Computed values

| compound | space group | system | theory | remark | result |
|---|---|---|---|---|---|
| ZrOsSi | Pnma | r2SCAN structure, axes b < a < c | PBEsol | it has a gap, or nearly one, in some functional, so may be no metal | ρλ along the a axis at constant λ 73.6 ×10⁻¹⁶ Ω m²; (ρ₀λ)_b, constant mean free path 69.5 ×10⁻¹⁶ Ω m²; ρ₀λ product along c (constant mean free path approximation) 75.2 ×10⁻¹⁶ Ω m²; resistivity × mean free path (constant MFP, based on direction-averaged conductivity) 72.7 ×10⁻¹⁶ Ω m² |
| a-Al2O3 with an OH site density of 7.2 sites/nm² | - | reaction O-H* + CoCp(CO)2 → O-Co(CO)2* + CpH (CoCp(CO)2 = dicarbonyl(cyclopentadienyl)cobalt), 1.11 nm² surface unit cell | ωB97M-V//r²SCAN+rVV10 | r2SCAN+rVV10 missed its lab check on barriers; includes a surface proton's move; one patch of a glass that a learned potential made; the slab has a lower form | activation energy from the adsorbed state 1.78 eV |
| gas-phase dissociative ionization e⁻ + SnMe3(CH2SiMe3) → SnMe2(CH2SiMe3) + CH3⁺ + 2 e⁻ | - | - | ωB97M-V//ωB97X-D3(BJ) | not checked against measurements | thermodynamic energy threshold E_thr at 0 K 12.72 eV |
| amorphous multicomponent oxide with In, Ga and Zn cations in a mole ratio of 2:2:1 | - | Zn atom (bonded to 5 O; to 4 O without the defect; 3.75 Å from the defect) at interstitial H (charge -1; as H on metal; nearest metals Zn at 1.6 Å, In at 2.0 Å, In at 3.3 Å, Ga at 3.4 Å and In at 3.6 Å) | HSE06 on r²SCAN geometries | such values missed their lab check; a learned potential made the glass; usually not the lowest form at this charge; includes a lasting rearrangement of the glass | nuclear quadrupole coupling constant C_Q of ⁶⁷Zn 12.8 MHz |